Calculated properties

RuCoCuAl (P4mm), +2.25% shear strain between [001] and [110] / r²SCAN / magnetic moment: 0.54 μB/atom
tetragonal TaCo4Al3 (I4/mmm) / TM / magnetic moment: 0.27 μB/atom
orthorhombic Cr2O3 (Immm), ↑↑↓ / WC / magnetic moment: 0.40 μB/atom
monoclinic Ti5Cr3C2N2 (C2) / GGA-PBEsol / magnetic moment: 0.07 μB/atom
tetragonal Co2PdFe9 (P4/mmm) / SCAN+rVV10 / magnetic moment: 2.38 μB/atom
Rh3Ni (P63/mmc), at 8 GPa / GGA-PBEsol / magnetic moment: 0.56 μB/atom
hexagonal Mn3SnGe2 (P6/mmm) / GGA-PBEsol / magnetic moment: 0.94 μB/atom
tetragonal CoNb2O6 (P42/mnm) / r2SCAN+rVV10 / magnetic moment: 0.33 μB/atom
monoclinic NiGeF4 (C2/c), at a pressure of 3 GPa / HSE / magnetic moment: 0.33 μB/atom
orthorhombic Cr2TaNbC4 (Imma), ordered Imma structure with 62% unlike-atom pairs / HSE (remark: not the ground state) / magnetic moment: 0.63 μB/atom
tetragonal MnCo2Al (P42/mmc) / r²SCAN / magnetic moment: 1.07 μB/atom [experimental value: MnCo2Al (Fm-3m): saturation moment per atom 1 μB]
Mn2SeTe (Cm) / GGA-PBEsol / magnetic moment: 0.00 μB/atom
rhombohedral RbErS2 (R-3m), at a pressure of 6 GPa / SOGGA / magnetic moment: 0.75 μB/atom
RuCo3Ni3 (R3m), +1.5% biaxial strain in the (0001) plane / GGA-PBEsol / magnetic moment: 0.89 μB/atom
Co2PtPd (Pmmm), on the lattice of Co2PtCu / SOGGA / magnetic moment: 1.05 μB/atom
trigonal Ru5Co7 (P3m1) / optB86b-vdW / magnetic moment: 0.82 μB/atom